Computed values

TaHf7Si8 in Pmmm by PBE (remark: doubtful: it includes the strain energy of another functional's geometry) -> enthalpy of formation -0.43 eV atom⁻¹